First-principles data

When Ba2Sb2O7 (P-1) is calculated with DFT (r2SCAN), the volume is 17.2 Å^3/atom.